Q: What does r²SCAN+rVV10 give for a surface Mo atom (bonded to 10 Mo, and to O of the adsorbate; 0.1 Å above the adsorbate-free surface's top heavy atom; one of 2 alike) beside intact adsorbed iPrOH on bare Mo(110) (coverage 0.89 per nm²)?
A: The minimum Mo–Mo bond length is 2.67 Å, the largest bonded Mo–Mo distance is 3.18 Å and the substrate–adsorbate bond distance d(Mo–O) is 2.38 Å.